Calculated properties

| Formula | Symmetry | Case | Theory | Remark | Result |
|---|---|---|---|---|---|
| CdHgSe2 | P3m1, trigonal | - | PW91 | - | bulk modulus K 54 GPa |
| BaPbF6 | R-3m | - | HSE06 | - | calculated smallest direct gap 5.030 eV |
| IrMn | P4/mmm, tetragonal | - | LDA | doubtful | largest local magnetic moment (spin contribution) 0.746 μB |
| Ga2AlN3 | Cc, monoclinic | - | vdW-DF-cx | - | electron band mass 0.20 mₑ |
| Be2MgZn2O5 | Cm, monoclinic | ε_biax = +3% in the (001) plane | PBEsol | - | longest Zn–X distance (X = first-shell neighbor) 2.002 Å; strain along the (001) plane normal -4.383 % |
| Bi3Sb2Te5 | R-3m, rhombohedral | under 3 GPa pressure | PBE | - | DOS within ~0.2 eV of E_F 0.520 states/eV per atom |
| Pb2NbZrO6 | Fm-3m, cubic | +1.5% [110] uniaxial strain | optB86b-vdW | - | DOS within ~0.2 eV of E_F 0.391 states/eV per atom |
| AuBiSe2 | R-3m, rhombohedral | - | revPBE+D3(BJ) | - | calculated VBM–CBM gap 0.00 eV |
| In2AlAsSb2 | P3m1 | +2% biaxial strain in the (0001) plane | r2SCAN | - | ΔE vs. the undeformed cell 7.999 meV/atom; average in-plane stress (tensile positive) 2.005 GPa |
| Na2YAuF6 | Fm-3m, cubic | - | PBE | without LO-TO splitting | highest phonon wavenumber at q = 0 (without LO–TO splitting) 516 cm⁻¹ |
| Mg3ScAg4 | Im-3m, cubic | - | vdW-DF2 | doubtful: it includes the strain energy of another functional's geometry | ΔH_f -0.21 eV atom⁻¹ |
| Pb2ZrSnO6 | Fm-3m, cubic | - | PBEsol | - | electron band mass 0.28 mₑ |